{"formula": "Ge2Y2Te5", "sg": "P-3m1", "case": "neutral Te vacancy (next to 3 Y), 36-atom cell, from the pure elements", "xc": "rev-vdW-DF2", "remark": "doubtful", "E_f [eV]": 3.38}
{"formula": "Pt2Ni2GeSi3", "sg": "Pm", "case": "neutral Si vacancy (next to 4 Ni, 2 Pt and 2 Si), 32-atom cell, from the pure elements", "xc": "DFT-PBEsol", "E_f [eV]": 1.80}
{"formula": "SnGe2SeTe2", "sg": "P3m1", "case": "neutral Ge vacancy (6-fold site), 24-atom supercell, referenced to the pure elements", "xc": "DFT-PBEsol", "remark": "doubtful: it includes the strain energy of another functional's geometry", "E_f [eV]": 0.83}
{"formula": "WSiC2", "sg": "R3m", "case": "neutral C vacancy (3-fold site), 28-atom supercell, referenced to the pure elements", "xc": "DFT-PBEsol", "E_f [eV]": 1.17}
{"formula": "L11 PtCu", "sg": "R-3m", "case": "neutral Cu vacancy, 32-atom cell, Pt-rich", "xc": "PET-OMAD-S (machine-learned potential)", "E_f [eV]": 0.87}
{"formula": "boron nitride", "case": "neutral B vacancy in a sheet, in-plane biaxial strain ε = +1.6%, 32-atom cell, N-rich limit", "xc": "MACE-MPA-0+D3(BJ) (machine-learned potential)", "E_f [eV]": 3.67}
{"formula": "Ti2GeSiO8", "sg": "C2", "case": "neutral O vacancy (site 2 of 4), 24-atom cell, from the pure elements", "xc": "DFT-PBEsol", "E_f [eV]": 5.50}
{"formula": "CuZn2InSe4", "sg": "I-42m", "case": "neutral Zn vacancy, 32-atom cell, from the pure elements", "xc": "DFT-PBEsol", "E_f [eV]": 2.22}
{"formula": "Zn2HgSeTe2", "sg": "P3m1", "case": "neutral Zn-on-Hg antisite, 24-atom supercell, referenced to the pure elements", "xc": "revPBE", "remark": "doubtful: it includes the strain energy of another functional's geometry", "E_f [eV]": -0.80}
{"formula": "tsumoite (bismuth monotelluride)", "case": "neutral Te-on-Bi antisite (site 3 of 3), 36-atom cell, Bi-rich growth conditions", "xc": "PBE+D4", "remark": "doubtful: it includes the strain energy of another functional's geometry", "E_f [eV]": 0.54}
{"formula": "In2SbAs", "sg": "P-4m2", "case": "neutral As interstitial, 32-atom cell, from the pure elements", "xc": "DFT-PBE", "E_f [eV]": 1.84}
{"formula": "GST", "sg": "Cm", "case": "neutral Ge vacancy (site 1 of 2), 36-atom supercell, referenced to the pure elements", "xc": "DFT (LDA)", "remark": "doubtful: it includes the strain energy of another functional's geometry", "E_f [eV]": 0.80}
{"formula": "Ti2Si3C5", "sg": "P3m1", "case": "neutral Si vacancy (site 1 of 3), 30-atom supercell, referenced to the pure elements", "xc": "MACE-MPA-0 (machine-learned potential)", "E_f [eV]": 5.55}
{"formula": "shandite Ni3Pb2S2", "case": "neutral Pb vacancy (6-fold site), 28-atom supercell, referenced to the pure elements", "xc": "DFT-PBEsol", "E_f [eV]": 1.69}
{"formula": "In2Ga2Se3Te", "sg": "P3m1", "case": "neutral Te self-interstitial, 32-atom supercell, referenced to the pure elements", "xc": "PBE+D3", "remark": "doubtful: it includes the strain energy of another functional's geometry", "E_f [eV]": 2.13}
{"formula": "C49-titanium disilicide", "case": "neutral Ti vacancy, 30-atom cell, Si-rich growth conditions", "xc": "revTPSS", "remark": "doubtful: it includes the strain energy of another functional's geometry", "E_f [eV]": 1.13}
{"formula": "beta-molybdenum diboride", "case": "neutral H in an interstitial position, 24-atom cell, Mo-rich growth conditions", "xc": "DFT-r2SCAN", "E_f [eV]": 1.11}
{"formula": "ScTiN2", "sg": "R-3m", "case": "neutral Ti-on-Sc antisite, 28-atom cell, from the pure elements", "xc": "DFT-PBEsol", "E_f [eV]": 0.46}
{"formula": "iridium oxide", "case": "neutral Ir vacancy in a sheet, 36-atom cell, O-rich growth conditions", "xc": "DFT-r2SCAN", "E_f [eV]": -0.97}
{"formula": "ScInGa2Se6", "sg": "P-3m1", "case": "neutral Ga-on-Sc antisite, 40-atom cell, from the pure elements", "xc": "DFT (LDA)", "remark": "doubtful: it includes the strain energy of another functional's geometry", "E_f [eV]": 2.54}
{"formula": "GeBiSbTe4", "sg": "R3m", "case": "neutral Bi vacancy, 28-atom supercell, referenced to the pure elements", "xc": "DFT (LDA)", "remark": "doubtful: it includes the strain energy of another functional's geometry", "E_f [eV]": 2.26}
{"formula": "ordered Ge0.5Si2.5N4", "sg": "Pm", "case": "neutral Si vacancy (site 5 of 5), 28-atom supercell, referenced to the pure elements", "xc": "SevenNet-0 (machine-learned potential)", "E_f [eV]": 10.93}
{"formula": "Ga2TeSe", "case": "neutral Te-on-Ga antisite (next to 1 Ga and 3 Te) in a sheet, 36-atom cell, from the pure elements", "xc": "PET-OMat-S (machine-learned potential)", "E_f [eV]": 2.12}
{"formula": "Ge3Si3N8", "sg": "P-6", "case": "neutral Si-on-Ge antisite, 28-atom cell, from the pure elements", "xc": "PW91", "remark": "doubtful: it includes the strain energy of another functional's geometry", "E_f [eV]": -2.60}